Computed values

HSE predicts that orthorhombic Sn2Pt2NbLa (#31) has a calculated lowest direct bandgap of 1.07 eV, a calculated energy gap including spin-orbit interaction of 0.84 eV and a calculated spin-orbit-corrected direct band-gap energy of 1.14 eV. r²SCAN predicts that monoclinic AgSrGe2O6 (#15) has a number of 4d electrons per silver atom in filled states of 9.4, a DOS-weighted average of E − E_VBM over occupied Ag 4d states of -2.79 eV, a number of 4s electrons per germanium atom in filled states of 0.5, a DOS-weighted average of E − E_VBM over occupied Ge 4s states of -7.54 eV, a number of 4p electrons per germanium atom in filled states of 1.0 and a DOS-weighted average of E − E_VBM over occupied Ge 4p states of -4.29 eV. r²SCAN predicts that the 119Sn Mössbauer effect in hexagonal SnSc2 (#194) has a tin isomer shift referenced to SnO2 or CaSnO3 of 1.68 mm/s, a quadrupole splitting (QS) at the Sn site of -0.22 mm/s, a main component V_zz of the EFG tensor at Sn of 2.65 ×10²¹ V/m² and an EFG asymmetry parameter η at the Sn site of 0.00. r²SCAN+rVV10 shifted to the HSE06 gap predicts that C26H30N2NiO4P2S4 (P-1) has a static index of refraction (electronic only) of 1.82, an optical permittivity ε_opt of 3.32, an optical constant n at 589 nm of 1.87, a birefringence Δn at long wavelengths of 0.182, an optical anisotropy Δn (589 nm) of 0.205 and an Abbe number V_d of 23.